Calculated properties

NiCo4Rh [Cm, No. 8] ((001) in-plane biaxial strain of +3%, no out-of-plane cell relaxation) was studied in DFT-PBE (remark: doubtful), where its strain energy per atom equals 27.61 meV per atom.